DFT results

[RPBE] YB12 (Fm-3m), compare: mixture: band gap in RPBE = 0.00 eV [experimental value: band gap 0 eV (a metal, no gap)]
[RPBE] MgNi2Sn (Fm-3m), compare: unasked: band gap in RPBE = 0.00 eV